When tetragonal Al$_6$Sr (space group P4/mmm) is calculated with MACE-MPA-0 (machine-learned potential), the highest zone-centre vibration of the computed cell is 356.5 cm⁻¹.

We ran v2-sregTM on substitutional Ga on the Co site (Ga$_{\mathrm{Co}}$) (site 2 of 2) in orthorhombic Co$_2$Si (space group Pnma) (substitution level 1/16) and found that its density of states within about 0.4 eV of the Fermi level is 0.698 states/eV per atom, its spin polarisation near the Fermi level is -13.04 %, its net spin moment of the cell is 7.215 μB and its largest spin moment on one atom is 0.798 μB.

We ran MACE-MPA-0 (machine-learned potential) on orthorhombic B$_2$NiW$_2$(010) (space group Immm) (thickness t = 6.8 Å) and found that its surface energy is 3.4 J/m².

We ran rVV10 on hexagonal Pd$_3$Pt(11$\bar{2}$0) (space group P$\bar{6}$m2) (thickness t = 8.2 Å) (remark: doubtful: it includes the strain energy of another functional's geometry) and found that its surface energy is 2.0 J/m².

When a (100) film of CaCo2Si2 (about 10 Å thick, with Pd for the outermost Co) is calculated with PBEsol+DMFT, the largest lasting moment of a d shell in the paramagnet is 0.169 μB, the largest instantaneous moment of a d shell is 1.369 μB and the mass enhancement of the quasiparticles is 1.196.

When Bi substituting for Pd (4-fold site) in Pd2Si (space group P31m) (1 in 18) is calculated with BLYP, the density of states within about 0.4 eV of the Fermi level is 0.277 states/eV per atom.

We ran LDA on a sheet of Hf4ZrS8Te2 and found that its electron affinity is 5.3 eV.

When monoclinic Au$_6$Hf$_2$Ru (space group C2/m) is calculated with HSE06, the calculated band gap is 0.0 eV.